crystal & symmetry & system & functional & remark & result & experiment \\
\hline
KNO$_3$-III & - & - & GGA-PBEsol & - & m$_e$* 2.53 m_0 & - \\
Hg3Zn4Se7 & I-4m2 & - & r²SCAN & without LO-TO splitting & ω$_{max}$(Γ) 224 1/cm & - \\
scandium nitride (Sc$_2$N) & R$\bar{3}$m & - & r²SCAN & - & ρλ along the c-axis 43.53 10⁻¹⁶ Ω m²; energy relative to the P63mc phase 4.61 meV atom⁻¹ & - \\
V2Sn & I4/mmm & - & MS-PBEl & - & calculated band gap 0.0 eV & - \\
Al$_5$P$_3$BiSb & R3m & - & SevenNet-0 (machine-learned potential) & - & lowest optical phonon frequency at Γ (imaginary shown as negative) 28.66 1/cm & - \\
Mg2GeO4 & Imma & - & GGA-PBEsol & - & lowest optical phonon frequency at Γ (imaginary shown as negative) 151.3 1/cm; direction-averaged optical dielectric constant 3.444; long-wavelength index of refraction (isotropic average) 1.856 & Mg2GeO4 (spinel, Fd-3m): refractive index 1.768 (at 589 nm) \\
intermetallic NbGa & Cmcm & (010) biaxial strain, ε$_∥$ = -1.5%, ε$_⊥$ = 0 & HSE & without LO-TO splitting & ω$_{max}$(Γ) 322 1/cm & - \\
Mg$_2$CdHgZnSe$_5$ & Cm & - & SevenNet-l3i5 (machine-learned potential) & - & G$_{VRH}$ 16.41 GPa; polycrystalline Young's modulus (Hill) 43.95 GPa; polycrystalline Poisson's ratio ν (Hill average) 0.339; isotropic aggregate V$_P$ 3.694 km/s; v$_t$ (polycrystal) 1.823 km/s; elastic Debye temperature θ$_D$ 201.5 K & - \\
magnesium zinc tungsten nitride (MgZn$_2$WN$_4$) & I$\bar{4}$2m & - & PET-OMat-S (machine-learned potential) & - & G$_{VRH}$ 59.92 GPa; polycrystalline Young's modulus (Hill) 156.1 GPa; elastic stiffness constant C$_{11}$ 191.6 GPa; elastic stiffness constant C$_{12}$ 102.7 GPa; elastic stiffness constant C$_{13}$ 106.0 GPa; elastic stiffness constant C$_{33}$ 172.9 GPa & - \\
intermetallic Ir$_2$NiPt$_2$ & R$\bar{3}$m & - & PET-OMat-S (machine-learned potential) & - & elastic stiffness constant C$_{44}$ 103.7 GPa; polycrystalline Poisson's ratio ν (Hill average) 0.310; isotropic aggregate V$_P$ 4.636 km/s; v$_t$ (polycrystal) 2.434 km/s; elastic Debye temperature θ$_D$ 333.7 K & - \\
InAl2As2Sb & Imm2 & - & r²SCAN & - & average volume per atom 27 Å^3/atom & - \\
GeTe$_2$ & Pbcn & under +6.75% shear between [100] and [001] & GGA-PBEsol & - & energy difference ΔE with respect to the unstrained lattice 9.018 meV atom⁻¹; shearing stress (τ) 1.528 GPa & - \\